Formula & Method & Acceptor ionization energy [eV] \\
\hline
crystal of GaSe grown at anion share 1 and a temperature of 900 °C, with cadmium doping of 10^18.5 per cm³ & HSE06 defect energies & 0.256 \\